Calculated properties

Within r2SCAN ΔSCF on r2SCAN+rVV10 geometries, a surface N atom (bonded to 2 H, and to C of the adsorbate; donating an H bond to O; 1.7 Å above the adsorbate-free surface's top heavy atom) beside reacted W(CO)6 (turned into C6H2NO6W (with NH2 from the slab, on Hf)) on aminated monoclinic HfO₂(001) (bridging NH₂: 3.8 nm⁻², bridging OH: 3.8 nm⁻²) (surface concentration Γ = 0.95 nm⁻²) (remark: its lab check passed, but had no case like this; the surface is metastable, as it has a lower form; other products may be lower) is found to have an E_B(N 1s) (adsorbate-free surface E_vac = 0, calibrated to one experimental line) of 404.30 eV.
Within DFT (PBEsol), the band of the symmetric C-H stretch of CH2 bonded to C and N (the lower in wavenumber of 2 such; one mode per cell) at the reacting site after the step Hf(NEtMe)4 → Hf(NEtMe)3* + NEtMe* on bare Ge(100), with buckled dimers (p(2×2)) (1.3 nm² cell) (remark: another conformer than in r2SCAN+rVV10; the product may have lower forms) is found to have a mean bond length ⟨r⟩ of the stretching bonds of 1.115 Å.
Within DFT (PBEsol), the band of the O-H stretch of OH bonded to Hf (the highest in wavenumber of 3 such; one mode per cell) at the reacting site before the step Hf-O-H* + Ti(OMe)4 → Hf-O-Ti(OMe)3* + MeOH (earlier: HfCl4 binds at O-H and loses Cl as HCl, then H2O replaces the grafted group's Cl with OH, releasing HCl (three times)) on α-cristobalite SiO2(101) with 4.9 single silanols per nm² (1.6 nm² cell) (remark: not checked against measurements) is found to have a surface-normal component of the infrared intensity per cell of 110 km/mol.
the aqueous conversion of [Cu(C6H5O3)(H2O)2] (tetrahedral, singlet, ligand bound by 1 carbonyl O and 1 phenolic O) to [Cu(C6H5O3)(H2O)] (T-shaped, singlet, ligand bound by 1 carbonyl O and 1 phenolic O) (balanced by liquid water; ligand, in any protonation state: maltolate) was studied in ωB97M-V/SMD//B3LYP-D4 with 12 explicit outer waters and a learned potential's vibrations (remark: not checked against measurements; unsure by about 10 kJ/mol), where its ΔG⦵ at 25 °C equals 8.0 kJ/mol.